Simulation summary

Within r2SCAN, MgPd7As2Te2 [I4/mmm] is found to have a length of lattice vector a of 3.944 Å and a c-axis lattice parameter of 29.35 Å. Sb_{Hf} in CaLa2HfO6 [R3] (1-in-4 replacement) was studied in r2SCAN, where its total magnetic moment per cell equals 1 μB and its largest single-site spin moment (m_max) equals 0.179 μB. CsRb2Na15As6 [P31m] was studied in M11, where its threshold energy for strong absorption (10 per micrometer) equals 4.871 eV, its optical reflectivity at a wavelength of 589 nm equals 10.95 %, its index of refraction at 589 nm equals 1.989, its 589 nm extinction coefficient equals 0.000, its index of refraction at 193 nm equals 2.971 and its 193 nm extinction coefficient equals 1.095. La6Sc3Pd2Ir10Sb9 [P2] (pair in the far arrangement) was studied in optPBE-vdW, where its average DOS within approximately ±0.4 eV of the Fermi level equals 0.661 states/eV per atom. Neutral Va_{Cl} in Fr2HCl [R-3m] (28 atoms/cell) was studied in r2SCAN, where its average outward breathing displacement of the defect's nearest neighbours equals 0.019 Å and its largest displacement of a host atom equals 0.022 Å. A sheet of W2SeTe3 [P21/m] (2 layers) was studied in LDA, where its electron affinity (EA) equals 3.84 eV. Ga2AlAs3 [I-4m2] was studied in LDA, where its calculated band gap E_g equals 0.87 eV. Within HSE06, the (11-20) surface of Mg2Cd3Se3Te2 [R3m] (t_film = 6.6 Å) is found to have an electron affinity (EA) of 3.52 eV. Within r2SCAN, Ta_{Ti} (site 2 of 3) in Ti10Ge7 [P-31m] (1-in-20 replacement) is found to have an average DOS within approximately ±0.4 eV of the Fermi level of 0.651 states/eV per atom. Within PBEsol, a (010) film of SrNiF4 (about 7 Å thick (on the ordered crystal's own axes)) (remark: not the ground state) is found to have an electron affinity (EA) of 4.75 eV. Within rVV10, Ir_{Te} (6-fold site) in Te4O9 [R-3] (1-in-16 replacement) is found to have a total magnetic moment per cell of 3 μB and a largest single-site spin moment (m_max) of 1.157 μB. Within r2SCAN, Zn_{Sn} in Ti3Sn [Pm-3m] (12.5% Zn-doped) is found to have an average DOS within approximately ±0.4 eV of the Fermi level of 1.321 states/eV per atom. A 2D form of GaS2 [P-1] (thickness of 2 layers) was studied in rVV10, where its electron effective mass m* equals 0.37 m_e. The (001) surface of V3SiC [Pnma] (22.2 Å film) was studied in HSE06, where its average DOS within approximately ±0.2 eV of the Fermi level equals 0.364 states/eV per atom. A neutral As vacancy (site 6 of 7) in Ga4B3As7 [Cm] (42-atom cell, from the pure elements) was studied in optB88-vdW (remark: doubtful: it includes the strain energy of another functional's geometry), where its formation enthalpy equals 1.31 eV. Within r2SCAN, ScSbTe [I4/mmm] is found to have a length of lattice vector a of 4.150 Å, a c-axis lattice parameter of 17.95 Å, a mass density of 6.324 g/cm^3, a mean NN distance of 3.006 Å and a shortest nearest-neighbor distance of 2.934 Å. Within r2SCAN, the (100) surface of In2Ga2S5Se [C2] (4.6 Å film) is found to have a surface energy σ of 0.35 J/m2. InBi2Te4 [R-3m] was studied in r2SCAN+D3(BJ), where its length of lattice vector a equals 4.374 Å and its c-axis lattice parameter equals 42.07 Å. The (100) surface of In6P5As [C2] (t_film = 6.3 Å) was studied in HSE06, where its surface energy σ equals 0.72 J/m2. Gd substituting for Ta in wolframite-type GaTaO4 [P2/c] (1 in 4) was studied in SCAN+rVV10, where its total magnetic moment per cell equals 5 μB and its largest single-site spin moment (m_max) equals 6.765 μB. Fe substituting for Al in RhGa4Al [I4/mcm] (25% Fe) was studied in LDA, where its average DOS within approximately ±0.4 eV of the Fermi level equals 0.440 states/eV per atom, its degree of spin polarisation around E_F equals -11.97 %, its total magnetic moment per cell equals 1.998 μB and its largest single-site spin moment (m_max) equals 1.819 μB. Within HSE06, the (101) surface of MgGa2Te4 [I-42m] (t_film = 21.4 Å) is found to have a mean NN distance of 2.631 Å, a slab thickness between the outermost nuclei of 20.53 Å and a shortest nearest-neighbor distance of 2.493 Å. A (100) film of Sc2Au2Zn3 (about 9 Å thick (on the ordered crystal's own axes), with Pt for the outermost Au) was studied in optPBE-vdW, where its electron work function equals 3.77 eV. Within r2SCAN, ZrPt3Al2 [P63/mmc] is found to have an average DOS within approximately ±0.4 eV of the Fermi level of 0.365 states/eV per atom.